DFT results

Li₂MgH₄ [Cmmm], temperature: 600, bands: hse06, carriers: holes, doping: 21
functional: AMSET (r2SCAN's bands fitted to HSE06's, with spin-orbit coupling)
polar optical phonon scattering rate of holes in the pure crystal at 600 K: 263.1 per ps
p-type Seebeck coefficient S (AMSET, p = 10²¹ cm⁻³, T = 600 K): 169 μV K⁻¹